DFT results

the gas-phase reaction As(vinyl)3 → AsH(vinyl)2 + C2H2 was studied in ωB97M-V//PBE0-D3(BJ) (remark: not checked against measurements), where its ΔrH(298 K) equals 158.6 kJ/mol, its Gibbs free energy of reaction at 298 K and 1 bar equals 115 kJ/mol, its Gibbs free energy of reaction at 500 K and 1 bar equals 84 kJ/mol and its Gibbs free energy of reaction at 700 K and 1 bar equals 52 kJ/mol. Within HSE06-D3(BJ)//r2SCAN+rVV10, the reaction SiMe3(NMe2) → SiMe3* + NMe2* (dissociative adsorption) on bare rutile SnO2(110) (1.29 nm² cell) (remark: not checked against measurements; charge probably enters the slab's conduction band, so it's sensitive to the k-mesh and method; its electronic state is in doubt; sensitive to the slab's thickness; the path was followed in a higher electronic state) is found to have a reaction energy relative to the separated reactants of -2.61 eV. Within r2SCAN+rVV10, an α-In2Se3-structured In2S3 single layer (at +1% biaxial strain, in a form with sixfold metals and the middle anion moved along a lattice vector, on the polar form's lattice) (remark: not checked against measurements) is found to have a total energy minus that of the polar structure of 3.55 meV per 5-atom cell. A substitutional Si impurity at the Cu site (Si_Cu) in copper(I) oxide in Pn-3m, No. 224 (in the growth that favours it most, with chemical potentials relative to the elements of -5.92 eV for Si and 0 eV for Cu) was studied in r2SCAN with HSE06 band edges (remark: not checked against measurements), where its E_f(q = +1, EF = E_VBM) equals 5.11 eV and its formation energy with the Fermi level at midgap equals 6.12 eV.